{"formula": "SiOCH model surface of methylated a-SiO₂ (2.8 Si-CH₃/nm², 1.4 OH/nm²)", "case": "reaction Ru(PhEt)(Et-chd) → Ru(PhEt)* + Et-chd (Ru(PhEt)(Et-chd) = (1-ethyl-1,4-cyclohexadiene)(ethylbenzene)ruthenium) at a full inhibitor layer of butylphosphonic acid (bound by BuPO3H2 + OH* → PC4H10O3* + H2O; 0.7 per nm²), 1.45 nm² cell", "xc": "rev-vdW-DF2//r2SCAN+rVV10", "remark": "not checked against measurements; one patch of a glass that a learned potential made; the slab may have a lower form", "reaction energy (from the separated reactants to the separated products) [eV]": 3.35}
{"formula": "(-111) facet of monoclinic HfO₂ hydroxylated to 2.3 terminal and 2.3 bridging OH sites per nm²", "case": "band of the bend of OH bonded to two Hf (mixed with the Hf-O stretch of OH bonded to two Hf; the 4th highest in wavenumber of 5 such; one mode per cell) at the reacting site after the step O-HfCl3* + H2O → O-HfCl2(OH)* + HCl (earlier: HfCl4 binds at O-H and loses Cl as HCl), 1.3 nm² cell", "xc": "r2SCAN+rVV10", "remark": "such values missed their lab check in r2SCAN+rVV10; the product may have lower forms", "harmonic wavenumber [cm-1]": 605}
{"formula": "dissociation step *HCOOH → *HCO + *OH on O/Mo(110) with 10.7 O atoms per nm² already on the surface", "case": "1.12 nm² cell", "xc": "optB88-vdW//rev-vdW-DF2", "remark": "the same calculation in rev-vdW-DF2 missed its lab check on clean surfaces' barriers; the layer has a lower arrangement that the search missed; the barrier may be far too high, as the path may not begin at the reactant's lowest pose; counts from the reactant's rearranged layer; the top may be too high, as its layer is in a higher form than the reactant's", "reverse activation barrier from the separately adsorbed products [eV]": 2.25, "energy of the transition state less that on the clean surface, both relative to the gas [eV]": 1.18}
{"formula": "zinc-blende BP", "case": "Clᵢ", "xc": "DFT (r2SCAN)", "distance from the Cl atom to its nearest neighbour, B (charge +1) [Å]": 1.71, "distance from the Cl atom to its nearest neighbour, B (charge 0) [Å]": 1.70}
{"formula": "gaseous InMe(SiH3)", "case": "name: methyl(silyl)indium", "xc": "B2GP-PLYP-D3(BJ)//ωB97X-D3(BJ)", "remark": "not checked against measurements", "vertical ionization energy [eV]": 6.77, "adiabatic ionization energy [eV]": 5.84, "vertical electron affinity [eV]": 1.00, "adiabatic electron affinity [eV]": 1.59, "anion vertical detachment energy [eV]": 1.95}
{"formula": "ZnInGaO4", "sg": "R3m", "case": "Mn on Zn's site, in the growth that favours it most, with chemical potentials relative to the elements of -0.93 eV for Mn and -0.21 eV for Zn", "xc": "r2SCAN with HSE06 band edges", "remark": "an unsure finite-size correction; not checked against measurements", "formation energy with Fermi level at valence band top (charge +3) [eV]": -4.55}
{"formula": "the reaction AlH(acac)* → AlH* + acac* on Al-terminated θ-CuAl2(001)", "case": "acac: acetylacetonate", "xc": "harmonic transition-state theory on RPBE//rev-vdW-DF2", "remark": "the surface itself rearranges", "log10 of the forward rate constant in s⁻¹ (200 °C)": 4.9, "log10 of the forward rate constant in s⁻¹ (300 °C)": 6.4, "log10 of the forward rate constant in s⁻¹ (400 °C)": 7.4, "log10 of the backward rate constant in s⁻¹ (300 °C, per site at unit coverages)": 7.5}
{"formula": "an isolated pair of neutral Ga and Ba atoms", "case": "lowest electronic state found, spin-unrestricted", "xc": "scalar-relativistic r2SCAN", "expectation value of S² (0.7 Å apart)": 3.77, "expectation value of S² (0.8 Å apart)": 3.78, "expectation value of S² (0.9 Å apart)": 0.77, "expectation value of S² (1 Å apart)": 0.77, "expectation value of S² (1.1 Å apart)": 0.76, "expectation value of S² (1.2 Å apart)": 0.76}